Computed values

rev-vdW-DF2 gives the CH₂CHCH₂/Pt(111) adsorption system a smallest bond length between C of the adsorbate and Pt of the surface of 2.10 Å, an intra-adsorbate C–H bond length of 1.10 Å and a r(C–C) within the adsorbate of 1.48 Å.